Computed values

SrCaCdF6 (P-3m1) | r2SCAN meta-GGA | crystallographic density Dx 4.61 g cm⁻³ | E_compound − E_competing phases 16 meV per atom | cohesion energy 4.76 eV atom⁻¹
Ca4NiHf3O12 (P-1) | r2SCAN meta-GGA | crystallographic density Dx 6.53 g cm⁻³ | E_compound − E_competing phases 48 meV per atom | cohesion energy 6.48 eV atom⁻¹